Compound  Symmetry  Theory  Theoretical band gap [eV]
Ga₂NaCsSb₈  Pmn2₁  DFT-HSE06  0.81
NiSiO4  P-3m1  r2SCAN+U  1.58
Mg₃PdO₆H₆Cl₂  C2/m  DFT-HSE06  3.58
Nb₄Ta₂Ca₃O₁₂  Pmm2  DFT-r2SCAN  1.51
PbMgSc4S8  F-43m  DFT-HSE06  1.63
Ge₂Te₃  R3̄  r2SCAN+rVV10  1.32
GaAg₂Cs₃S₄  P2₁/c  DFT-HSE06  3.09
Sn₂₃O₄₄  C2/m  DFT-HSE06  1.02